Q: What does HSE06-D3(BJ)//r²SCAN+rVV10 with a ωB97M-V cluster correction give for the reaction SiHCl* → Si* + HCl(g) (elimination from an adsorbed fragment; the group's Cl leaves with one of its own H atoms) bridging the two atoms of one dimer (Si and Si) on otherwise H-covered Si(001)-2×1 (2.36 nm² cell) (remark: not checked against measurements)?
A: The energy change of reaction, final state = separated products is 2.44 eV, the reaction energy ΔE before by-product desorption, products adsorbed is 2.28 eV and the E_des of the gaseous product is 0.16 eV.

Task: estimate the transition-state theory on HSE06-D3(BJ)//r²SCAN+rVV10 result for the reaction [C4H10O3P]* + Ru(tmm)(CO)3 → [C4H10O3P]Ru(tmm)(CO)2* + CO (Ru(tmm)(CO)3 = tricarbonyl(trimethylenemethane)ruthenium) at a full inhibitor layer of butylphosphonic acid (bound by BuPO3H2 + OH* → PC4H10O3* + H2O; 3.4 per nm²) on amorphous SiO₂ surface with an OH density of 4.1 nm⁻² (1.45 nm² cell, gas at 10 Pa) (remark: not checked against measurements; an unconfirmed saddle; one patch of a glass that a learned potential made; the slab has a lower form; with estimated vibrations).
Answer: k_B T² d ln k/dT for the reaction from the adsorbed state at 250 °C 1.84 eV, decadic logarithm of the rate coefficient in s⁻¹ for reaction out of the adsorbed state at 250 °C -5.8, log10 of the reverse rate constant in s⁻¹ at 250 °C 6.6 and log10 of the reaction probability at 250 °C -18.3

Task: estimate the r²SCAN+rVV10 result for a surface Ti atom (bonded to 6 O; 1.1 Å below the surface's top heavy atom; one of 6 alike) of bare rutile TiO2(110).
Answer: shortest Ti–O bond length 1.82 Å and longest Ti–O bond length 2.09 Å

Q: What does r²SCAN+rVV10 give for a cubic HfO₂ (111) slab model (space group P-43m, 5 cation layers, no substrate) (bare, held to its symmetry) (remark: not checked against measurements; keeps its phase only while its symmetry is held; the k-mesh can miss a band edge)?
A: The electron affinity (EA) from the bulk conduction band minimum, higher-vacuum-level face is 2.83 eV and the χ (bulk CBM, lower-E_vac side) is 2.78 eV.

Q: What does RPBE//rev-vdW-DF2 give for CH₃CHC(O)CHCCHC* + O* → CH₂CHC(O)CHCCHC* + OH* on Ru(0001) (remark: not checked against measurements)?
A: The reaction energy relative to isolated adsorbed species, without coadsorbate interactions is 0.32 eV.

Task: estimate the DFT-r2SCAN result for the Si–N complex (Si_{Al}–N_{O}) in alpha-Al₂O₃ (charge 0, C1 symmetry, local vibrational mode: the only one, mainly a stretch of Si-N).
Answer: fractional contribution of the defect's nitrogen atom to the kinetic energy of the mode 0.74, fractional contribution of the defect's silicon atom to the kinetic energy of the mode 0.11 and vibration angle of the defect's N atom with respect to the c-axis 52 degrees

Q: What does RPBE on rescaled r²SCAN geometries give for a free-standing 1.28 nm diameter [110] nanowire of Al in Fm-3m (23 atoms per repeat) (remark: this method missed its lab check on elements' work functions)?
A: The WF is 4.06 eV.

Q: What does ωB97M-V/SMD//B3LYP-D4 give for the first intermediate in the aqueous cleavage of the Si-O bond of SiF3-OPO(OH)2 (a cluster model of phosphosilicate glass) by F⁻ (3 further explicit waters, etchant at 1 mol/L, associative path; at this point: adduct)?
A: The Wiberg index of the scissile Si–O bond to the leaving group is 0.65, the IAO partial charge of the central Si is 2.05 e and the partial charge on the leaving oxygen from intrinsic atomic orbital analysis is -0.99 e.

Task: estimate the HISS result for Si on N's site next to a vacancy of N in beta-Si3N4 in P63/m (on the N site with 3 Si neighbours at a mean 1.74 Å and the N site with 3 Si neighbours at a mean 1.74 Å, net spin 0 μB at charge -2 and 1 μB at charge -3) (remark: such values missed their lab check).
Answer: vertical optical ionization energy, electron to the conduction band, initial charge state -3 1.30 eV and vertical emission energy for radiative hole capture at charge state -3 5.32 eV

Q: What does RPBE//rev-vdW-DF2 give for HCl* + O* → OH* + Cl* on an Si-terminated CoSi₂(111) slab (remark: not checked against measurements)?
A: The reaction energy relative to isolated adsorbed species, without coadsorbate interactions is -1.12 eV.

Task: estimate the transition-state theory on rev-vdW-DF2//r²SCAN+rVV10 result for the reaction MoCl5 → MoCl4* + Cl* at a full inhibitor layer of butanethiol (bound by BuSH + OH* → C4H9S* + H2O; 4.1 per nm²) on W native oxide, modeled as a-WO₃ with 4.1 OH/nm² (1.46 nm² cell, gas at 10 Pa) (remark: not checked against measurements; from a constrained structure, not a true saddle; one patch of a glass that a learned potential made; the product can fall back, so it assumes a further step that takes 1 s; with estimated vibrations).
Answer: log10 of the site-normalised net rate (s⁻¹) at 250 °C, parallel reactions not considered -7.2, log10 of the site-normalised net rate (s⁻¹) at 400 °C, parallel reactions not considered -8.6 and log10 of the site-normalised net rate (s⁻¹) at 550 °C, parallel reactions not considered -9.4

Q: What does ωB97X-D3(BJ) give for gaseous SF5 (name: sulfur pentafluoride)?
A: The Hirshfeld charge on S is 0.54 e, the minimum Hirshfeld atomic charge q(F) is -0.12 e, the highest Hirshfeld charge on any F atom is -0.07 e, the S Hirshfeld spin population is 0.49, the min. Hirshfeld spin on one F atom is -0.01 and the maximum Hirshfeld spin population on a single F atom is 0.13.

Q: What does PBEsol + non-self-consistent spin-orbit coupling on rescaled r²SCAN geometries give for a free-standing 1.06 nm diameter [100] nanowire of Nb in Im-3m (16 atoms per repeat, 300 K, current along the wire) (remark: not checked against measurements; the k-mesh may miscount a channel; run without spin, though it may be magnetic)?
A: The conductance in the ballistic limit (Fermi energy shifted by -0.2 eV) is 11.2 G₀, the conductance in the ballistic limit (Fermi energy shifted by -0.1 eV) is 11.0 G₀, the conductance in the ballistic limit (Fermi energy shifted by +0.1 eV) is 13.1 G₀ and the conductance in the ballistic limit (Fermi energy shifted by +0.2 eV) is 16.4 G₀.

Q: What does LAK on r²SCAN geometries give for an O atom (bonded to 3 In; 2.62 Å from the defect) at interstitial H (charge -1; as H on metal; nearest metals In at 1.8 Å, Zn at 2.0 Å, In at 2.2 Å, In at 2.7 Å and Zn at 2.8 Å) in amorphous InGaZnO4 (remark: such values missed their lab check; a learned potential made the glass; usually not the lowest form at this charge)?
A: The C_Q(¹⁷O) is 3.34 MHz.

Task: estimate the PBEsol ΔSCF on r²SCAN+rVV10 geometries result for a Si atom (bonded to 3 H and Si; one of 4 alike) of gaseous neopentasilane (Si5H12) (isolated molecule).
Answer: binding energy E_b of the silicon 2p3/2 level with respect to the vacuum level on a scale anchored to one measured peak 106.29 eV and ΔE_B(Si 2p3/2) relative to Si bound to 4 H in SiH₄(g) -0.81 eV

Q: What does B2GP-PLYP-D3(BJ)//ωB97X-D3(BJ) give for the electron-impact fragmentation of Al(SiH₃)Cl₂ gas into the anion AlCl₂⁻ and the cation SiH₃⁺ (remark: not checked against measurements)?
A: The thermochemical threshold at 0 K is 8.74 eV.

Task: estimate the a collision-limit estimate on ωB97M(2)//PBE0-D3(BJ) result for the gas-phase reaction ZrCp(OtBu)3 → ZrCp(OtBu)2 + OtBu (remark: not checked against measurements).
Answer: log10 of an upper bound on the high-pressure rate constant in s⁻¹ at 200 °C -30.4, log10 of an upper bound on the high-pressure rate constant in s⁻¹ at 300 °C -21.5 and log10 of an upper bound on the high-pressure rate constant in s⁻¹ at 400 °C -15.3

Q: What does HISS give for H_i near the interface of nitrided SiO₂ with polar-face 4H-SiC (1.0 Å into the amorphous SiO2 from interface 2, the C face, (000-1), of 4H-SiC against nitrided SiO2, bonded to 1 O at charge +1, bonded to 1 O at charge -1) (remark: one site in one model; shallow levels aren't counted; the H stays a proton, with its electrons on the stack's own atoms)?
A: The q(E_F = E_VBM), 4H-SiC is 1 e and the thermodynamically stable charge state with the Fermi level at the 4H-SiC CBM is -1 e.

Q: What does binary-encounter-Bethe (BEB) theory on Hartree-Fock orbitals with an ωB97M-V threshold give for gaseous cyclohexene?
A: The peak electron-impact total ionization cross section (TICS) is 14.6 Å².

Q: What does DFT-r2SCAN give for an O atom (bonded to 1 In, 1 Ga and 1 Zn; 2.93 Å from the defect) at an O vacancy holding one H (charge -1; as H on metal; the missing O was bonded to 2 In and 1 Ga; nearest metals In at 1.4 Å, In at 1.8 Å, Ga at 2.3 Å, Zn at 3.4 Å and Zn at 3.4 Å) in amorphous In-Ga-Zn-O (In:Ga:Zn = 1:3:2) (remark: not checked against measurements; a learned potential made the glass; metals trap two of the electrons, and in HSE06 such forms are almost never as stable as charge +1; without the cell's charged background, about 0.2 eV higher per unit of positive charge; with the core hole its sign may differ)?
A: The O 1s BE shift (initial state only) vs. mean O BE of the defect-free film is -0.24 eV and the initial-state ΔBE(O 1s) vs. the same atom without the defect is 0.08 eV.

Task: estimate the rev-vdW-DF2 result for θ-CuAl₂(001), Al-terminated: cyclo[CCHCHCHCH]* → cyclo[CCCHCHCH]* + H* (remark: not checked against measurements; the surface itself rearranges).
Answer: reaction energy relative to isolated adsorbed species, without coadsorbate interactions 0.32 eV

Q: What does RPBE-D3//r²SCAN+rVV10 give for MoO₂Cl₂ on substrate-free graphene (coverage 0.77 per nm², intact) (remark: not checked against measurements)?
A: The adsorbate binding energy E_b (more negative = stronger binding) is -0.40 eV.

Q: What does HSE06 on r²SCAN geometries give for a Zn atom (bonded to 4 O; 3.71 Å from the defect) at an O vacancy holding two H (charge +2; as one H on metal and a hydroxyl; the missing O was bonded to 3 In and 1 Ga; nearest metals Ga at 1.7 Å, In at 2.3 Å, In at 2.6 Å, In at 2.9 Å and In at 3.3 Å) in amorphous In-Ga-Zn-O (In:Ga:Zn = 3:1:1) (remark: such values missed their lab check; a learned potential made the glass)?
A: The nuclear quadrupole coupling constant C_Q of ⁶⁷Zn is 35.8 MHz.

Task: estimate the one-shot HSE06 on r²SCAN+rVV10 orbitals and geometries result for an unsupported (101) nanosheet comprising 8 cationic layers of orthorhombic Pca21-Hf₀.₅Zr₀.₅O₂ (polar axis c, Hf and Zr in alternate planes, at +1.5% biaxial strain, bare) (remark: this method missed its lab check; it may have no barrier to the lower form; only metastable; the k-mesh can miss a band edge).
Answer: E_vac − E_VBM(bulk) at the positive polar surface 6.45 eV and IP (bulk VBM, P⁻ surface) 8.09 eV

Task: estimate the RPBE result for a S-for-N substitution (S_{N}) in TiN (remark: not checked against measurements).
Answer: Ω_rel 11.7 Å^3, rate of change of formation energy with (001) in-plane biaxial tensile strain -295 meV/% and strain coefficient of the formation energy for uniaxial stress along [100], tension positive -120 meV/%

Task: estimate the ωB97X-D3(BJ) result for gaseous As4 (name: tetraarsenic).
Answer: distance between bonded arsenic atoms 2.392 Å

Task: estimate the ωB97M-V//ωB97X-D3(BJ) result for gaseous MoO2ClI (name: chloroiododioxomolybdenum) (remark: not checked against measurements; unsure, as CCSD(T) disagrees; probably a little low, as the bonds to iodine come out too short).
Answer: anion VDE 3.34 eV

Task: estimate the DFT-r2SCAN result for a Zn atom (neighbours O at 1.96, 1.99, 1.99 and 2.00 Å; nearest metal Zn at 2.72 Å; 4.19 Å from the defect) at an O vacancy holding one H (charge 0; as H on metal; the missing O was bonded to 1 Ga and 3 Zn; nearest metals Zn at 1.7 Å, Zn at 1.9 Å, Zn at 2.3 Å, Ga at 2.7 Å and Zn at 3.3 Å) in amorphous Ga-Zn-O with Ga:Zn = 1:2 (remark: a learned potential made the glass; this form is never the stable one in HSE06).
Answer: s contribution to the local spin moment in the PAW sphere 0.005 electrons, p component of the local spin magnetization in the PAW sphere 0.004 electrons and net spin of d character in the atom's projector augmented-wave sphere 0.002 electrons

Task: estimate the PBEsol (partly with r²SCAN force constants) + T-matrix and Boltzmann transport result for an As-for-C substitution (As_{C}) in 4H-SiC in P6₃mc (4H polytype, hexagonal (h) C site, charge +1, no free-carrier scattering, 1e20 defects/cm³, averaged over directions) (remark: the same calculation in r2SCAN missed its lab check on dopants that give free carriers; the defect's scattering is probably a little low).
Answer: lattice thermal conductivity at room temperature with defect scattering from force-constant changes only 313 W m⁻¹ K⁻¹

Q: What does DFT-PBEsol give for polar orthorhombic Hf₀.₅Zr₀.₅O₂ (space group 29) with a cation-site Ce fraction of 6.25% ((001) film at -3% biaxial strain, one quasi-random Hf15Zr15Ce2O64 cell, lowest unconstrained path found for polarization reversal in 32 formula units) (remark: not checked against measurements; the path passes a structure below both polar states)?
A: The energy barrier for polarization reversal is 31.2 meV per formula unit.

Q: What does r²SCAN+rVV10 give for m-phase ZrO₂ (P21/c) with a titanium content of 6.25% of all cations (clamped to the polar phase's (111) plane at -2% biaxial strain, in its own lowest orientation, one quasi-random Zr30Ti2O64 cell) (remark: the monoclinic phase is strongly distorted)?
A: The effective coordination number of Ti is 5.2, the mean interatomic distance from Ti to its bonded neighbors is 1.950 Å, the effective coordination number of Zr is 6.3, the mean interatomic distance from Zr to its bonded neighbors is 2.121 Å, the effective coordination number of O is 3.2 and the mean interatomic distance from O to its bonded neighbors is 2.111 Å.

Task: estimate the RPBE on rescaled PBEsol geometries result for the open step along [11-2] on the (111) surface of Al3Sc (L12 structure, unreconstructed, one layer high, from the vicinal (243) surface with terraces 8.6 Å wide, second lowest-energy edge termination in PBEsol at midway chemical potentials, whose least coordinated atom is Al with 6 neighbours, with 0.33 fewer Sc atoms per period than the crystal and its terraces would have) (remark: the same calculation in r2SCAN+rVV10 missed its lab check).
Answer: E_step per period (μ halfway between the pure-element limits) 1418 meV, step line energy at the midpoint of the chemical potential range bounded by the pure elements 140.0 meV/Å, ledge energy per edge period in equilibrium with a pure aluminum reservoir 1129 meV and ledge energy per edge period in equilibrium with a pure scandium reservoir 1708 meV